In6Se5S (space group Cm) by LDA => harmonic mean of the directional hole effective masses 0.114 m₀
ScInGa$_{2}$O$_{6}$ (space group R3), Pb$_{\mathrm{In}}$, 1 in 4 by PBEsol => total magnetization of the cell 0.926 Bohr magnetons, maximum atom-resolved spin moment 0.130 Bohr magnetons
AlSb(100) slab (space group Cmcm), 8.2 Å film by LDA (remark: doubtful: it includes the strain energy of another functional's geometry) => γ$_{surf}$ 0.7 J m-2
HfCoNiSi2 (space group C2/m), Ga substituting for Si (next to 3 Co, 1 Ni and 1 Si), 1 in 12 by r2SCAN => substitution energy E$_{sub}$ 1.1 eV